First-principles data

HSE06 hybrid DFT run on Ba2Bi2O2Se3 (C2/m) finished: maximum phonon frequency at Γ (simulation cell) = 557.0 cm-1